Simulation summary

compound, symmetry, theory, remark, E_form [eV/atom]
Na2LiCa6N3Se3, C2/m, PBEsol+D3, doubtful: it includes the strain energy of another functional's geometry, -1.40
VS2H, R3m, rVV10, -, -0.68
Hf2Pb2C, R-3m, HSE, -, -0.49
Mg4YLaCa2Si4, "C2/m, No. 12", HSE, -, -0.44
Mn2Nb5 intermetallic, "I4/mmm, No. 139", SevenNet-0 (machine-learned potential), -, 0.02
Ga6P2BiSb3, P3m1, HSE, doubtful: it includes the strain energy of another functional's geometry, -0.20
CaYLi2In2 intermetallic, "P-3m1, No. 164", HSE, -, -0.40
Co3Pb2Al intermetallic, "I4/mmm, No. 139", r²SCAN, doubtful: it includes the strain energy of another functional's geometry, 0.39